| Formula | Symmetry | Functional | Result | expt. |
|---|---|---|---|---|
| tetragonal Cu2InBS4 | I-4, #82 | r2SCAN shifted to the HSE06 gap | n∞ 2.64; high-frequency dielectric constant ε∞ 6.96; n(589 nm) 2.86; birefringence Δn at long wavelengths 0.015; birefringence at 589 nm 0.026; direct absorption onset at α = 1 μm⁻¹ 2.47 eV | - |
| monoclinic GeIrSe | P2_1, #4 | r2SCAN shifted to the HSE06 gap | n∞ 3.97; high-frequency dielectric constant ε∞ 15.7; n(589 nm) 4.57; birefringence Δn at long wavelengths 0.156; birefringence at 589 nm 0.315; direct absorption onset at α = 1 μm⁻¹ 1.55 eV | - |
| C22H20N2O8 | P-1 | r2SCAN+rVV10 shifted to the HSE06 gap | n∞ 1.79; high-frequency dielectric constant ε∞ 3.20; n(589 nm) 1.84; birefringence Δn at long wavelengths 0.433; birefringence at 589 nm 0.485; Abbe number Vd 22 | - |
| KMgPuBr6 | P-31c | r2SCAN+rVV10 shifted to the HSE06 gap | n∞ 1.70; high-frequency dielectric constant ε∞ 2.89; n(589 nm) 1.72; birefringence Δn at long wavelengths 0.033; birefringence at 589 nm 0.036; Abbe number Vd 43 | - |
| monoclinic K2HfBr4Cl2 | C2/m, #12 | r2SCAN+rVV10 shifted to the HSE06 gap | n∞ 1.84; high-frequency dielectric constant ε∞ 3.39; n(589 nm) 1.89; birefringence Δn at long wavelengths 0.045; birefringence at 589 nm 0.055; Abbe number Vd 24 | - |
| HgCdO2 | R-3m | r2SCAN shifted to the HSE06 gap | n∞ 2.19; high-frequency dielectric constant ε∞ 4.80; n(589 nm) 2.30; birefringence Δn at long wavelengths 0.347; birefringence at 589 nm 0.370; direct absorption onset at α = 1 μm⁻¹ 2.92 eV | - |
| monoclinic BaZrWN4 | P2_1/m, #11 | r2SCAN shifted to the HSE06 gap | n∞ 2.46; high-frequency dielectric constant ε∞ 6.03; n(589 nm) 2.59; birefringence Δn at long wavelengths 0.184; birefringence at 589 nm 0.190; Abbe number Vd 14 | - |
| bixbyite Al2O3 | Ia-3 | r2SCAN shifted to the HSE06 gap | n∞ 1.70; high-frequency dielectric constant ε∞ 2.91; n(589 nm) 1.72; Abbe number Vd 87; direct absorption onset at α = 1 μm⁻¹ 7.36 eV; theoretical offset of the absorption onset above the band gap 0.04 eV | Al2O3 (R-3c): electronic permittivity 3.1 (single crystal, 300 K); Al2O3 (ruby, R-3c): refractive index 1.77 (ruby) |
| DyFe2PaO8 | I-4m2 | r2SCAN+U shifted to the HSE06 gap | n∞ 2.34; high-frequency dielectric constant ε∞ 5.46; n(589 nm) 2.83; birefringence Δn at long wavelengths 0.320; birefringence at 589 nm 1.011; direct absorption onset at α = 1 μm⁻¹ 1.85 eV | - |
| monoclinic CuMg2Nb2O8 | C2/c, #15 | r2SCAN shifted to the HSE06 gap | n∞ 2.01; high-frequency dielectric constant ε∞ 4.05; n(589 nm) 2.05; birefringence Δn at long wavelengths 0.100; birefringence at 589 nm 0.109; Abbe number Vd 33 | - |
| orthorhombic K2AmF6 | Immm, #71 | r2SCAN shifted to the HSE06 gap | n∞ 1.50; high-frequency dielectric constant ε∞ 2.26; n(589 nm) 1.52; birefringence Δn at long wavelengths 0.057; birefringence at 589 nm 0.061; Abbe number Vd 57 | - |
| monoclinic C19H15NOS2 | P2_1, #4 | r2SCAN+rVV10 shifted to the HSE06 gap | n∞ 1.84; high-frequency dielectric constant ε∞ 3.37; n(589 nm) 1.89; birefringence Δn at long wavelengths 0.172; birefringence at 589 nm 0.189; Abbe number Vd 22 | - |
| orthorhombic Ca2Ta2O7 | Cmc2_1, #36 | r2SCAN shifted to the HSE06 gap | n∞ 2.00; high-frequency dielectric constant ε∞ 3.99; n(589 nm) 2.04; birefringence Δn at long wavelengths 0.026; birefringence at 589 nm 0.028; Abbe number Vd 33 | - |
| monoclinic Na4ZnMnO6 | C2, #5 | r2SCAN+U shifted to the HSE06 gap | n∞ 3.29; high-frequency dielectric constant ε∞ 10.8; n(589 nm) 0.48; birefringence Δn at long wavelengths 1.041; birefringence at 589 nm 0.543; direct absorption onset at α = 1 μm⁻¹ 0.93 eV | - |
| tetragonal Gd4Si2O7Se3 | I4_1/amd, #141 | r2SCAN shifted to the HSE06 gap | n∞ 2.25; high-frequency dielectric constant ε∞ 5.05; n(589 nm) 2.34; birefringence Δn at long wavelengths 0.007; birefringence at 589 nm 0.008; Abbe number Vd 18 | - |
| Sr2SnTe4 | Ama2 | r2SCAN+rVV10 shifted to the HSE06 gap | n∞ 2.74; high-frequency dielectric constant ε∞ 7.49; n(589 nm) 3.29; birefringence Δn at long wavelengths 0.107; birefringence at 589 nm 0.156; direct absorption onset at α = 1 μm⁻¹ 2.21 eV | - |
| triclinic Ca(AsF6)F | P-1, #2 | r2SCAN shifted to the HSE06 gap | n∞ 1.45; high-frequency dielectric constant ε∞ 2.10; n(589 nm) 1.46; birefringence Δn at long wavelengths 0.019; birefringence at 589 nm 0.020; Abbe number Vd 100 | - |
| monoclinic Ra2PuO2(PO4)2 | C2/m, #12 | r2SCAN shifted to the HSE06 gap | n∞ 1.77; high-frequency dielectric constant ε∞ 3.12; n(589 nm) 1.81; birefringence Δn at long wavelengths 0.085; birefringence at 589 nm 0.078; Abbe number Vd 21 | - |
| triclinic BaAu2F12 | P1, #1 | r2SCAN+rVV10 shifted to the HSE06 gap | n∞ 1.75; high-frequency dielectric constant ε∞ 3.06; n(589 nm) 1.79; birefringence Δn at long wavelengths 0.031; birefringence at 589 nm 0.034; Abbe number Vd 25 | - |
| Cu2SnCl6 | R-3 | r2SCAN+rVV10 shifted to the HSE06 gap | n∞ 2.12; high-frequency dielectric constant ε∞ 4.48; n(589 nm) 2.48; birefringence Δn at long wavelengths 0.265; birefringence at 589 nm 0.613; direct absorption onset at α = 1 μm⁻¹ 2.17 eV | - |
| C12H24N3O12Tb | R3 | r2SCAN+rVV10 shifted to the HSE06 gap | n∞ 1.62; high-frequency dielectric constant ε∞ 2.61; n(589 nm) 1.63; birefringence Δn at long wavelengths 0.041; birefringence at 589 nm 0.041; Abbe number Vd 57 | - |
| orthorhombic Na2SrCl4 | Cmcm, #63 | r2SCAN+rVV10 shifted to the HSE06 gap | n∞ 1.65; high-frequency dielectric constant ε∞ 2.73; n(589 nm) 1.67; birefringence Δn at long wavelengths 0.021; birefringence at 589 nm 0.022; Abbe number Vd 48 | - |
| hexagonal GdScH2Br4 | P-6m2, #187 | r2SCAN+rVV10 shifted to the HSE06 gap | n∞ 2.18; high-frequency dielectric constant ε∞ 4.76; n(589 nm) 2.27; birefringence Δn at long wavelengths 0.111; birefringence at 589 nm 0.147; Abbe number Vd 17 | - |
| monoclinic C12H6O3 | C2/c, #15 | r2SCAN+rVV10 shifted to the HSE06 gap | n∞ 1.88; high-frequency dielectric constant ε∞ 3.52; n(589 nm) 1.94; birefringence Δn at long wavelengths 0.478; birefringence at 589 nm 0.538; Abbe number Vd 18 | - |